DFT results

## MgCdZn$_{4}$O$_{6}$ (space group P3m1)
DFT (PBEsol) results
cell parameter a: 3.287 Å
unit-cell edge length c: 16.06 Å
theoretical density: 5.463 g cm⁻³
average nearest-neighbor distance: 1.985 Å

## Y$_{2}$Ga$_{3}$Al$_{2}$N$_{7}$ (space group R3m)
DFT (PBE) results
remark: doubtful: it includes the strain energy of another functional's geometry
enthalpy of formation: -0.7 eV per atom

## cubic BN, (001) in-plane biaxial strain of -2.4%, no out-of-plane cell relaxation
MACE-MPA-0+D3(BJ) (machine-learned potential) results
ΔE vs. the undeformed cell: 16.18 meV per atom
direction-averaged in-plane stress σ$_{ip}$ (positive for tension): -18.85 GPa

## TiNbCo$_{6}$ (space group P4/mmm)
DFT (PBE) results
electronic density of states near the Fermi level (within about 0.2 eV): 1.040 states/eV per atom

## ordered In$_{0.5}$Ga$_{0.5}$N (space group R3m), (0001) plane strained biaxially by -2.4%
GFN1-xTB (tight binding) results
ΔE vs. the undeformed cell: 8.780 meV per atom
direction-averaged in-plane stress σ$_{ip}$ (positive for tension): -4.087 GPa

## YAuOSe (space group R3m)
MACE-MPA-0 (machine-learned potential) results
volume: 20 Å3/atom

## Li2HfMoO6 (space group R3), -1.6% biaxial strain in the (0001) plane
DFT (PBEsol) results
strain perpendicular to the (0001) plane: 0.448 %

## TiPt$_{2}$Se$_{6}$ (space group P-3m1), [1-100] axis strained uniaxially by -1.2%
PBE+D3(BJ) results
volume: 20 Å3/atom

## TiCu (space group P-6m2)
DFT (PBEsol) results
electronic density of states near the Fermi level (within about 0.2 eV): 1.080 states/eV per atom
mean magnitude of the group velocity on the Fermi surface: 2.854 10⁵ m/s

## Sr$_{2}$CaMoO$_{6}$ (space group Fm-3m), at a pressure of 8 GPa
DFT (PBE) results
m$_{e}$*: 0.81 m_e

## WTe$_{2}$, free-standing 2D crystal, strained +1% along both in-plane axes
HSE06@PBE results
calculated energy gap: 1.5 eV

## Ba$_{2}$PbSn$_{3}$O$_{9}$ (space group P4/mmm), [100] axis strained uniaxially by +1%
DFT (PBE) results
remark: doubtful
reciprocal of the direction-averaged inverse hole effective mass: 1.250 m_e

## PdSe (space group P42/mmc)
PET-OMat-S (machine-learned potential) results
arithmetic mean of the Voigt and Reuss shear moduli: 12.44 GPa
E$_{VRH}$: 35.34 GPa
elastic stiffness constant C$_{11}$: 97.82 GPa
elastic stiffness constant C$_{12}$: 39.04 GPa
elastic stiffness constant C$_{13}$: 88.64 GPa
elastic stiffness constant C$_{33}$: 160.9 GPa

## Na$_{5}$AgF$_{6}$ (space group P2/m)
PET-MAD-S 1.6 (machine-learned potential) results
compression modulus: 55 GPa

## rocksalt ThS
MS2 results
electronic density of states near the Fermi level (within about 0.2 eV): 0.598 states/eV per atom
mean magnitude of the group velocity on the Fermi surface: 6.434 10⁵ m/s

## Sc2PbZrO6 (space group Pmn21), +3% uniaxial strain along [100]
DFT (PBE) results
remark: doubtful
m$_{e}$*: 6.83 m_e

## Sr$_{2}$CdGeO$_{5}$ (space group Pmm2)
r2SCAN+rVV10 results
calculated energy gap: 0.0 eV

## rutile GeO$_{2}$ (space group P4$_{2}$/mnm)
RPBE results
remark: doubtful: it includes the strain energy of another functional's geometry
total energy with respect to the Pbcn structure: -41.34 meV per atom

## MoCoZn$_{2}$ (space group P4/mmm), under +6.75% shear between [001] and [110]
r2SCAN meta-GGA results
electronic density of states near the Fermi level (within about 0.2 eV): 0.400 states/eV per atom
mean magnitude of the group velocity on the Fermi surface: 5.361 10⁵ m/s
degree of spin polarisation around E$_{F}$: -7.86 %
highest spin moment of any atom: 1.762 μB

## tetragonal MgF$_{2}$, [100] axis strained uniaxially by -1.5%
WC results
minimum optical phonon frequency ω$_{min}$ at the Γ point (imaginary modes negative): 57.04 cm⁻¹

## Pb2TiMnO6 (space group P4/mmm)
TPSS results
magnetic moment per atom: 0.3 μ_B/atom

## CsP$_{2}$BiSe$_{6}$ (space group P2$_{1}$)
PBE+D3(BJ) results
remark: doubtful: it includes the strain energy of another functional's geometry
enthalpy of formation: -0.4 eV per atom

## SnSSe (space group Cm), (001) plane strained biaxially by -1.6%
PET-OMat-S+D3(BJ) (machine-learned potential) results
volume: 24 Å3/atom

## VMo$_{3}$N$_{4}$ (space group P2/m)
PET-MAD-S 1.6 (machine-learned potential) results
volume: 10 Å3/atom